DFT results

1. Ca2LaRhPt2Pb3 (Amm2): r²SCAN interband ε_2 averaged over 800–2500 nm 28
2. Pd8Al2B (No. 12): r²SCAN small-sphere absorption in water over the 400–700 nm range 20 μm²/μm³, small-sphere absorption in water over the 700–1350 nm range 5.5 μm²/μm³
3. Ba2TmReO6 (No. 225): r²SCAN rigidity modulus 74.3 GPa, Young's modulus 193 GPa, Poisson ratio 0.30, volumetric mass density 8.37 g/cm3, modulus of hydrostatic compression 161 GPa, universal anisotropy index A^U 0.03
4. Y2Ir12Si7 (P-3): r²SCAN NN Ir–Si separation 2.37 Å, NN Y–Si separation 3.05 Å
5. KBaB5O9 (No. 14): r²SCAN O 2p orbital occupancy per atom 5.0, occupied O 2p band center relative to the valence band maximum -3.00 eV
6. C4HN5 (P21/c): r2SCAN+rVV10 mean net atomic charge of C from Bader analysis 0.84 e, mean net atomic charge of H from Bader analysis 0.56 e, mean net atomic charge of N from Bader analysis -0.78 e
7. Ba2AuGa3Al4 (No. 115): r²SCAN Ba 5p orbital occupancy per atom 5.9, occupied Ba 5p band centre relative to E_F -13.42 eV, Au 5d orbital occupancy per atom 9.6, occupied Au 5d band centre relative to E_F -5.07 eV, Ga 4s orbital occupancy per atom 1.2, occupied Ga 4s band centre relative to E_F -6.48 eV
8. Ba2Zr6BCl17 (No. 87): r2SCAN+rVV10 shifted to the HSE06 gap refractive index perpendicular to the c axis at 589 nm 2.26, real part of the refractive index for E ∥ c at 589 nm 2.35